- Ca2GeSiZn2 (P-6m2, No. 187): LDA formation energy from the elements -0.55 eV per atom
- Cu2ZnCl4 (P-42m): AM05 K<sub>0</sub> 26 GPa